amorphous InGaZnO4, O atom (bonded to 1 Ga and 3 Zn; 3.41 Å from the defect) at interstitial H (charge +1; as a hydroxyl; nearest metals Zn at 2.3 Å, Ga at 2.4 Å, Zn at 2.8 Å, In at 3.0 Å and Ga at 3.1 Å)
functional: HSE06 on r2SCAN geometries
remark: such values missed their lab check; a learned potential made the glass; the structure isn't a minimum in HSE06; includes a lasting rearrangement of the glass
quadrupole coupling C_Q of ¹⁷O: 2.89 MHz